Simulation summary

Pd₆ZrLa in P4/mmm, neutral Pd vacancy (VPd) (next to 8 Pd and 4 Zr), 32-atom supercell | DFT-LDA | density of states N(E) averaged over approximately EF ± 0.4 eV 0.207 states/eV per atom
WMoSi2 in P4mm, neutral W-on-Si antisite (next to 2 Mo, 8 Si and 4 W), 32-atom cell | DFT (r2SCAN) | average nearest-neighbor outward relaxation at the defect site 0.031 Å | greatest distance moved by any host atom 0.059 Å
In2SnGeTe4 in P2/m, Bi substituting for Te (next to 2 Ge, 3 In and 1 Sn), 6.25% Bi | mBEEF | density of states N(E) averaged over approximately EF ± 0.4 eV 0.405 states/eV per atom
(001) PtPS surface in P2₁3, 11.6 Å slab | DFT (r2SCAN) | ionization energy 5.43 eV
In₆P₃As₂Sb in P1, substitutional Ge impurity at the As site (GeAs), 1/6 substitution | WC (remark: doubtful: it includes the strain energy of another functional's geometry) | substitutional energy 1.14 eV
(010) AlNiCa surface in Pbcm, 11.2 Å slab | DFT (PBEsol) | density of states N(E) averaged over approximately EF ± 0.2 eV 0.582 states/eV per atom
SnPd₂Y, (110)-oriented film, ≈7 Å thick, Pd → Ni substitution at the outermost Pd sites | DFT (r2SCAN) | density of states N(E) averaged over approximately EF ± 0.2 eV 0.516 states/eV per atom
Zn₃Pt₂Sc in P6/mmm, substitutional Hf impurity at the Sc site (HfSc), 1/6 substitution | PET-OMat-S (machine-learned potential) | substitutional energy 0.39 eV
AgAuRhY in Pmmm, neutral Rh vacancy (VRh), 32-atom cell, μi = μi(pure element) | DFT (r2SCAN) | E_f 1.54 eV
CaBa₃Se₄ in P4/mmm, neutral Ba vacancy (VBa) (site 1 of 2), 32-atom supercell | DFT (PBEsol) (remark: doubtful: the moment doesn't fit the electron count, so bands are partly filled on this k-mesh) | theoretical widest gap in the density of states around EF 1.933 eV | theoretical E_LUMO − E_HOMO 0.000 eV
(110) Al₂CO surface in I4̄2d, 4.7 Å slab | LAK | ionization energy 4.94 eV
CuNCO in P2₁/m | HSE06+D3(BJ) | median energy of optical transitions 6.086 eV
Ca3PdAg2 in P4/mmm, Ni substituting for Pd, 1 in 4 | DFT (r2SCAN) | substitutional energy 1.68 eV
CuKFCl₂ in I4/mcm, substitutional Br impurity at the Cl site (BrCl), 1/12 substitution | DFT (PBEsol) | density of states N(E) averaged over approximately EF ± 0.4 eV 0.252 states/eV per atom
(100) UCs₂O₄ surface in I4/mmm, 8.7 Å slab | MACE-MPA-0 (machine-learned potential) | surface energy γ 0.51 J/m²
Li₂TeI₆, substitutional Se impurity at the Te site (SeTe) in a sheet, 1/7 substitution | HISS | E_vac − E_CBM 4.37 eV
ScV2Ga4 in I4/mmm, (101) surface, 8.0 Å film | hybrid DFT (HSE06) | density of states N(E) averaged over approximately EF ± 0.2 eV 0.571 states/eV per atom
(010) Ti₃Ge surface in Cmcm, 9.1 Å slab | HSE12s | theoretical bandgap energy 0.00 eV
AlGa₄Ni in I4/mcm, substitutional Zn impurity at the Ga site (ZnGa), 1/16 substitution | hybrid DFT (HSE06) (remark: doubtful: it includes the strain energy of another functional's geometry) | substitutional energy 0.24 eV
Sn₂TeSe₆ in C2/m | DFT-LDA (remark: doubtful: it includes the strain energy of another functional's geometry) | formation enthalpy -0.22 eV per atom
(100) perovskite HfSrS₃ surface, 7.0 Å slab | vdW-DF3-opt1 | ionization energy 6.12 eV
(110) AuPdTi surface in I4mm, 9.4 Å slab | MVS | work function Φ 4.56 eV
ZrAu₃NaTe₄ in P4̄3m, neutral Au on the Na site (AuNa), 36-atom cell, μi = μi(pure element) | PET-OMat-S+D3(BJ) (machine-learned potential) | E_f 1.77 eV
In3AlSbP2As in Ima2 | DFT (r2SCAN) | formation enthalpy -0.34 eV per atom